Calculated properties

| Formula | Symmetry | Theory | ΔE_O (RPBE) [eV] | ΔE_S (RPBE) [eV] | Difference in energy of adsorption (O minus S) at the GGA-RPBE level [eV] |
|---|---|---|---|---|---|
| tetragonal TaNi6Ga (1 1 2) surface | P4/mmm | RPBE | -0.98 | -2.30 | 1.32 |